DFT results

HfO2 (amorphous, 6.7 surface F per nm²), reaction [C6H6N]H* + Ru(EtCp)2 → [C6H6N]Ru(EtCp)* + EtCpH (Ru(EtCp)2 = bis(ethylcyclopentadienyl)ruthenium) at a full inhibitor layer of aniline (bound by aniline → aniline*; 3.3 per nm²), 1.19 nm² periodic slab, gas held at 10 Pa by transition-state theory on r2SCAN+rVV10 (remark: not checked against measurements; a higher saddle may lie on the way; a spectator ligand has slipped on or left its metal; one patch of a glass that a learned potential made; the slab has a lower form; with estimated vibrations) → log10 of the net turnover frequency in s⁻¹ at 150 °C, neglecting competing reactions -44.1, log10 of the net turnover frequency in s⁻¹ at 250 °C, neglecting competing reactions -35.9, log10 of the net turnover frequency in s⁻¹ at 350 °C, neglecting competing reactions -30.3
bare TiN(100) slab, reaction Ru(tmm)(CO)3 → Ru(tmm)(CO)2* + CO* (Ru(tmm)(CO)3 = tricarbonyl(trimethylenemethane)ruthenium) at a full inhibitor layer of acetone (bound by acetone → C3H5O* + ½ H2; 3.4 per nm²), 1.78 nm² periodic slab, gas held at 10 Pa by transition-state theory on optB88-vdW//r2SCAN+rVV10 (remark: not checked against measurements; from a constrained structure, not a true saddle; its electronic state is in doubt; other bonds change too; the product can fall back, so it assumes a further step that takes 1 s; with estimated vibrations) → log10 of the net turnover frequency in s⁻¹ at 150 °C, neglecting competing reactions -17.4, log10 of the net turnover frequency in s⁻¹ at 250 °C, neglecting competing reactions -16.7, log10 of the net turnover frequency in s⁻¹ at 350 °C, neglecting competing reactions -16.1
bare (111) face of copper, reaction Al(iBu)3 → Al(iBu)2* + iBu* (Al(iBu)3 = triisobutylaluminium) at a full inhibitor layer of aniline (bound by aniline → C6H6N* + ½ H2; 5.4 per nm²), less one molecule per cell,, 1.48 nm² periodic slab, gas held at 10 Pa by transition-state theory on rev-vdW-DF2//r2SCAN+rVV10 (remark: not checked against measurements; a surface atom is drawn up, over an unknown barrier; from a constrained structure, not a true saddle; the final products' energy is unknown; with estimated vibrations) → log10 of the net turnover frequency in s⁻¹ at 150 °C, neglecting competing reactions -22.3, log10 of the net turnover frequency in s⁻¹ at 250 °C, neglecting competing reactions -18.5, log10 of the net turnover frequency in s⁻¹ at 350 °C, neglecting competing reactions -15.9
hydroxylated monoclinic ZrO2(-111), with 4.5 bridging OH per nm², carrying the product of O-H* + Mo(NtBu)2(NMe2)2 → O-Mo(NtBu)2(NMe2)* + HNMe2, reaction Mo(NtBu)2(NMe2)* + H2 → MoH(NtBu)2* + HNMe2, 1.33 nm² periodic slab, gas held at 10 Pa by transition-state theory on rev-vdW-DF2//r2SCAN+rVV10 (remark: not checked against measurements) → log10 of the net turnover frequency in s⁻¹ at 150 °C, neglecting competing reactions -16.9, log10 of the net turnover frequency in s⁻¹ at 250 °C, neglecting competing reactions -13.2, log10 of the net turnover frequency in s⁻¹ at 350 °C, neglecting competing reactions -10.6, log10 of the net turnover frequency in s⁻¹ at 450 °C, neglecting competing reactions -8.8
W(110)-(2×1)-O (0.5 ML, threefold hollow sites), reaction HfCl4 → HfCl3* + Cl* at a full inhibitor layer of (dimethylamino)trimethylsilane (bound by SiMe3(NMe2) → SiC3H9* + C2H6N*; 1.2 per nm²), less one molecule per cell,, 1.70 nm² periodic slab, gas held at 10 Pa by transition-state theory on r2SCAN+rVV10 (remark: not checked against measurements; the product can fall back, so it assumes a further step that takes 1 s; with estimated vibrations) → log10 of the net turnover frequency in s⁻¹ at 150 °C, neglecting competing reactions 0.1, log10 of the net turnover frequency in s⁻¹ at 250 °C, neglecting competing reactions 0.1, log10 of the net turnover frequency in s⁻¹ at 350 °C, neglecting competing reactions 0.1
amorphous SiO2 with 4.1 F per nm², reaction F* + Hf(MeCp)2Me(OMe) → OMe* + Hf(MeCp)2MeF (Hf(MeCp)2Me(OMe) = methoxo(methyl)bis(methylcyclopentadienyl)hafnium), 1.45 nm² cell, gas at 10 Pa by transition-state theory on rev-vdW-DF2//r2SCAN+rVV10 (remark: this method missed its lab check on sticking probabilities; a higher saddle may lie on the way; an unconfirmed saddle; from a constrained structure, not a true saddle; one patch of a glass that a learned potential made; the adsorbed molecule has a nearly broken bond; the slab has a lower form) → log10 of the net turnover frequency in s⁻¹ at 150 °C, neglecting competing reactions -6.0, log10 of the net turnover frequency in s⁻¹ at 250 °C, neglecting competing reactions -5.8, log10 of the net turnover frequency in s⁻¹ at 350 °C, neglecting competing reactions -5.6, log10 of the net turnover frequency in s⁻¹ at 450 °C, neglecting competing reactions -5.4
non-crystalline RuO2 skin on Ru(0001) carrying 3.8 OH groups per nm² (native oxide of ruthenium, modelled), reaction HfCp(OMe)3 → Hf(C5H5)(OMe)2* + OMe* (HfCp(OMe)3 = (cyclopentadienyl)trimethoxohafnium), 1.57 nm² periodic slab, gas held at 10 Pa by transition-state theory on optB88-vdW//r2SCAN+rVV10 (remark: r2SCAN+rVV10 missed its lab check on sticking probabilities; includes a change of the surface's moments; includes a rearrangement of the surface; its electronic state is in doubt; one patch of a glass that a learned potential made; the product can fall back, so it assumes a further step that takes 1 s; the saddle may be that of another motion; with estimated vibrations) → log10 of the net turnover frequency in s⁻¹ at 150 °C, neglecting competing reactions -12.1, log10 of the net turnover frequency in s⁻¹ at 250 °C, neglecting competing reactions -9.9, log10 of the net turnover frequency in s⁻¹ at 350 °C, neglecting competing reactions -9.5, log10 of the net turnover frequency in s⁻¹ at 450 °C, neglecting competing reactions -10.9
bare Ru(0001), reaction [C6H5S]* + Ru(EtCp)2 → EtCp* + [C6H5S]Ru(EtCp)* (Ru(EtCp)2 = bis(ethylcyclopentadienyl)ruthenium) at a full inhibitor layer of benzenethiol (bound by PhSH → C6H5S* + ½ H2; 1.9 per nm²), 1.57 nm² cell, gas at 10 Pa by transition-state theory on r2SCAN+rVV10 (remark: not checked against measurements; from a constrained structure, not a true saddle; the final products' energy is unknown; with estimated vibrations) → log10 of the net turnover frequency in s⁻¹ at 150 °C, neglecting competing reactions -34.5, log10 of the net turnover frequency in s⁻¹ at 250 °C, neglecting competing reactions -28.2, log10 of the net turnover frequency in s⁻¹ at 350 °C, neglecting competing reactions -23.9
bare (110) face of molybdenum, reaction AlCl3 → AlCl* + Cl* + Cl* at a full inhibitor layer of butanethiol (bound by BuSH → C4H9S* + ½ H2; 5.9 per nm²), 1.54 nm² periodic slab, gas held at 10 Pa by transition-state theory on rev-vdW-DF2//r2SCAN+rVV10 (remark: not checked against measurements; from a constrained structure, not a true saddle; the inhibitors move aside, over an unknown barrier; the product can fall back, so it assumes a further step that takes 1 s; the top may be a constrained point on the way into the layer; with estimated vibrations) → log10 of the net turnover frequency in s⁻¹ at 150 °C, neglecting competing reactions -23.3, log10 of the net turnover frequency in s⁻¹ at 250 °C, neglecting competing reactions -18.7, log10 of the net turnover frequency in s⁻¹ at 350 °C, neglecting competing reactions -16.2
amorphous Al2O3 with 7.2 OH per nm², reaction C7H18NO3Si* + H* → C7H19NO3Si at a full inhibitor layer of (3-aminopropyl)triethoxysilane (bound by APTES + H* → SiC7H18NO2* + C2H6O; 0.9 per nm²), 1.11 nm² cell by transition-state theory on ωB97M-V//r2SCAN+rVV10 (remark: r2SCAN+rVV10 missed its lab check on layers' densities and losses; one patch of a glass that a learned potential made; the slab has a lower form) → log10 of the net turnover frequency in s⁻¹ at 150 °C, neglecting competing reactions -10.5, log10 of the net turnover frequency in s⁻¹ at 250 °C, neglecting competing reactions -4.4, log10 of the net turnover frequency in s⁻¹ at 350 °C, neglecting competing reactions -0.4, log10 of the net turnover frequency in s⁻¹ at 450 °C, neglecting competing reactions 2.5
wurtzite CoO(0001) with 5.7 bridging OH per nm² (a model of cobalt's native oxide), reaction O-H* + Ru(cymene)(chd) → O-Ru(chd)(cymene·H)* (Ru(cymene)(chd) = (1,3-cyclohexadiene)(p-cymene)ruthenium), 1.40 nm² cell, gas at 10 Pa by transition-state theory on HSE06-D3(BJ)//r2SCAN+rVV10 (remark: r2SCAN+rVV10 missed its lab check on sticking probabilities; a lower path may exist; the product can fall back, so it assumes a further step that takes 1 s; with estimated vibrations) → log10 of the net turnover frequency in s⁻¹ at 150 °C, neglecting competing reactions -20.2, log10 of the net turnover frequency in s⁻¹ at 250 °C, neglecting competing reactions -19.4, log10 of the net turnover frequency in s⁻¹ at 350 °C, neglecting competing reactions -18.9, log10 of the net turnover frequency in s⁻¹ at 450 °C, neglecting competing reactions -18.5
bare (111) face of rhodium, reaction [C6H6N]* + Ru(tmm)(CO)3 → [C6H6N]Ru(tmm)(CO)2* + CO (Ru(tmm)(CO)3 = tricarbonyl(trimethylenemethane)ruthenium) at a full inhibitor layer of aniline (bound by aniline → C6H6N* + ½ H2; 3.0 per nm²), 0.99 nm² periodic slab, gas held at 10 Pa by transition-state theory on r2SCAN+rVV10 (remark: not checked against measurements; an unconfirmed saddle; r2SCAN+rVV10's magnetism here may be an artefact; with estimated vibrations) → log10 of the net turnover frequency in s⁻¹ at 150 °C, neglecting competing reactions -17.1, log10 of the net turnover frequency in s⁻¹ at 250 °C, neglecting competing reactions -14.3, log10 of the net turnover frequency in s⁻¹ at 350 °C, neglecting competing reactions -12.4
amorphous MoO3 with 4.1 × 10¹⁴ OH/cm² (model of Mo native oxide), reaction Ru(tmm)(CO)3 → Ru(tmm)(CO)2* + CO (Ru(tmm)(CO)3 = tricarbonyl(trimethylenemethane)ruthenium) at a full inhibitor layer of ethanol (bound by EtOH + OH* → C2H5O* + H2O; 3.4 per nm²), 1.46 nm² periodic slab, gas held at 10 Pa by transition-state theory on HSE06-D3(BJ)//r2SCAN+rVV10 (remark: not checked against measurements; a structure isn't fully relaxed; from a constrained structure, not a true saddle; one patch of a glass that a learned potential made; with estimated vibrations) → log10 of the net turnover frequency in s⁻¹ at 150 °C, neglecting competing reactions -15.0, log10 of the net turnover frequency in s⁻¹ at 250 °C, neglecting competing reactions -12.1, log10 of the net turnover frequency in s⁻¹ at 350 °C, neglecting competing reactions -10.1